Simulation summary

LiGd$_{4}$H$_{3}$Br$_{8}$ in Pm
functional: DFT-r2SCAN
ΔE$_{f}$: -1.68 eV atom⁻¹

Ni$_{3}$P$_{4}$ in Pmn2$_{1}$, without spin polarization
functional: r2SCAN+rVV10
ΔE$_{f}$: -0.40 eV atom⁻¹

YbSiBr$_{6}$ in P$\bar{1}$
functional: r2SCAN+rVV10
remark: the magnetic order is undecided
maximum atomic magnetic moment μ$_{max}$: 0.49 μB
saturation magnetic polarisation J$_{s}$: 0.02 T
magnitude of the spin polarisation P at the Fermi energy: 100 %
energy gain of the FM state over the most stable alternative spin configuration: 0.0 meV per magnetic atom

PdZrO$_{3}$ in P2$_{1}$/m
functional: DFT-r2SCAN
ΔE$_{f}$: -2.13 eV atom⁻¹

CrTiMoO$_{6}$ in P4$_{2}$nm
functional: r2SCAN+U
density ρ: 5.11 g/cm^3

Sr2Zn2(SO4)3S in P-1, no spin
functional: DFT-r2SCAN
computed E$_{g}$ (direct): 4.16 eV

AlTa$_{3}$N$_{6}$ in Ibca
functional: DFT-r2SCAN
magnetic moment: 0.00 μB per atom

ThFeC$_{2}$ in Cc
functional: DFT-r2SCAN
cell volume per atom: 13.3 Å³/atom

SrLa2ZnO5 in Ccce
functional: DFT-r2SCAN
ΔE$_{f}$: -3.04 eV atom⁻¹

NiBe(110) slab in P2$_{1}$3, without spin polarization
functional: DFT-r2SCAN
surface energy γ: 2.41 J/m²

ZrTiVMn$_{3}$ in P6$_{3}$mc, double counting: fixed, bands: pbesol, kelvin: 600
functional: PBEsol+DMFT at 600 K with a fixed double counting, paramagnetic
computed paramagnetic-phase band gap from dynamical mean-field theory: 0.0 eV
DMFT mass enhancement: 1.40
γ per formula unit (DMFT): 25.4 mJ/(mol K²)
largest long-time local moment (z component, paramagnetic DMFT): 0.50 μB
largest instantaneous local magnetic moment along one axis from DMFT: 2.04 μB

CaSbAs$_{2}$(001) slab in P$\bar{1}$
functional: r2SCAN+rVV10
surface energy γ: 0.45 J/m²

CsAg$_{5}$Te$_{3}$ in P4$_{2}$/mnm
functional: HSEsol
ΔE$_{f}$: -0.39 eV atom⁻¹

CoTcO3 in R3c, (11-20) surface
functional: DFT-r2SCAN
surface energy γ: 1.59 J/m²

Zr$_{2}$Zn$_{2}$Sn in P$\bar{6}$2m
functional: PET-MAD, harmonic, on a structure that the potential relaxed and DFT didn't
frequency of the softest zone-centre optic mode with a machine-learning interatomic potential (negative when imaginary): 40 cm-1
highest Γ-point phonon frequency without LO-TO splitting (machine-learning potential): 282 cm-1
lowest phonon frequency at cell-doubling wavevectors from a machine-learning potential (negative if imaginary): 12 cm-1
wavenumber of the largest imaginary mode from a machine-learned force field (written as negative, 0 if absent): 0 cm-1
maximum phonon frequency (machine-learning potential): 282 cm-1
mean phonon frequency ⟨ω⟩ (MLIP): 144 cm-1

BaCaPd$_{2}$O$_{5}$ in P2$_{1}$
functional: DFT-r2SCAN
cell volume per atom: 15.0 Å³/atom

ScMnSi in Pnma, double counting: fixed, kelvin: 600
functional: r2SCAN+DMFT at 600 K with a fixed double counting
spectral weight on magnetic ions normalised to the total at the poorer edge of the DMFT energy gap, assigned 0 if there is no gap or a broad band sets it: 0.00 %

K$_{5}$BaNb$_{6}$O$_{18}$(01$\bar{1}$3) slab in P$\bar{3}$m1
functional: DFT-r2SCAN
surface energy γ: 0.87 J/m²

Mg$_{2}$V$_{3}$S$_{5}$ in C2/m
functional: r2SCAN, with HSE06's ε∞
static k value: 10.5

IrWSe5 in P-1
functional: r2SCAN+rVV10
ΔE$_{f}$: -0.39 eV atom⁻¹

SrAgNbO$_{4}$ in Cc
functional: DFT-r2SCAN
density ρ: 5.65 g/cm^3
formation energy with respect to competing phases: 59 meV per atom
cohesion energy: 5.70 eV atom⁻¹

MgTaO in Cm, no spin
functional: DFT-r2SCAN
cell volume per atom: 12.5 Å³/atom

Fe$_{11}$Co$_{2}$Pt$_{3}$ in Pm$\bar{3}$m
functional: DFT-r2SCAN
maximum atomic magnetic moment μ$_{max}$: 3.16 μB
saturation magnetic polarisation J$_{s}$: 2.20 T
magnitude of the spin polarisation P at the Fermi energy: 56 %
energy gain of the FM state over the most stable alternative spin configuration: 93 meV per magnetic atom

SrCu$_{3}$O$_{3}$ in P1
functional: DFT-r2SCAN
ΔE$_{f}$: -1.23 eV atom⁻¹

La2NiO3(O2) in Cc
functional: r2SCAN+U
magnetic moment: 0.00 μB per atom

VSnAs$_{2}$ in P3
functional: r2SCAN+rVV10
magnetic moment: 0.01 μB per atom

CrTiN in P4/nmm, double counting: fixed, bands: r2scan, kelvin: 600
functional: r2SCAN+DMFT at 600 K with a fixed double counting
spectral weight on magnetic ions normalised to the total at the poorer edge of the DMFT energy gap, assigned 0 if there is no gap or a broad band sets it: 0.00 %

HgNb2O6 in Pbcn
functional: DFT-HSE06
computed E$_{g}$ (direct): 4.35 eV

MnSn2O6 in P42/mnm
functional: r2SCAN+U
maximum atomic magnetic moment μ$_{max}$: 2.66 μB
saturation magnetic polarisation J$_{s}$: 0.35 T
energy gain of the FM state over the most stable alternative spin configuration: 4 meV per magnetic atom

DyV$_{8}$O$_{12}$ in Imm2
functional: r2SCAN+U
cell volume per atom: 11.2 Å³/atom

Sr2YCoO5 in C2/m
functional: r2SCAN+U
ΔE$_{f}$: -2.82 eV atom⁻¹

Rh(NO$_{2}$)$_{3}$ in R$\bar{3}$
functional: r2SCANh
computed band gap: 3.18 eV